DFT results

Task: estimate the optB88-vdW//r²SCAN+rVV10 result for the reaction Ir(acac)3 → Ir(acac)2* + acac* (Ir(acac)3 = tris(acetylacetonato)iridium) on bare (0001) face of ruthenium (1.57 nm² of surface per supercell) (remark: r2SCAN+rVV10 missed its lab check on barriers; crowded by its periodic images; the adsorbed molecule has a nearly broken bond).
Answer: activation barrier (from the adsorbed state) 1.21 eV

Task: estimate the r²SCAN+rVV10 result for HfCl4 adsorbed on a full inhibitor layer of butanethiol (bound by BuSH + NH2* → C4H9S* + NH3; 3.8 per nm²), less one molecule per cell, on amine-functionalized monoclinic HfO2(001) bearing 3.8 bridging NH2 and 3.8 bridging OH groups per square nanometer (1.06 nm² of surface per supercell) (remark: not checked against measurements; the slab has a lower form).
Answer: molecular adsorption energy (negative if bound) -2.11 eV

Q: What does transition-state theory on rev-vdW-DF2//r²SCAN+rVV10 give for the reaction SiMe2(C2H4CF3)(NMe2) → SiMe2(C2H4CF3)* + NMe2* (SiMe2(C2H4CF3)(NMe2) = (dimethylamino)dimethyl(3,3,3-trifluoropropyl)silane) on clean TiN (100) facet (in-plane cell area 1.16 nm², pressure of the gas 10 Pa) (remark: this method missed its lab check on sticking probabilities; with estimated vibrations)?
A: The log10 of the rate constant of the reaction from the adsorbed state in s⁻¹ (250 °C) is 1.4.

Q: What does rev-vdW-DF2//r²SCAN+rVV10 give for bis(N,N'-diisopropylacetamidinato)manganese adsorbed on methylated amorphous SiO2 with 2.8 × 10¹⁴ Si-CH3/cm² and 1.4 × 10¹⁴ OH/cm² (SiOCH model) (1.45 nm² of surface per supercell) (remark: not checked against measurements; one patch of a glass that a learned potential made; the slab may have a lower form)?
A: The molecular adsorption energy (negative if bound) is -1.04 eV.

Task: estimate the transition-state theory on optB88-vdW//r²SCAN+rVV10 result for the reaction HfCp(NMe2)3 → Hf(C5H5)(NMe2)2* + NMe2* (HfCp(NMe2)3 = (cyclopentadienyl)tris(dimethylamido)hafnium) at a full inhibitor layer of octylphosphonic acid (bound by OctPO3H2 → PC8H18O3* + ½ H2; 5.4 per nm²) on bare (110) face of tungsten (in-plane cell area 1.48 nm², pressure of the gas 10 Pa) (remark: not checked against measurements; a structure isn't fully relaxed; a surface atom is drawn up, over an unknown barrier; from a constrained structure, not a true saddle; its electronic state is in doubt; with estimated vibrations).
Answer: log10 of the rate constant of the reaction from the adsorbed state in s⁻¹ (250 °C) -124.5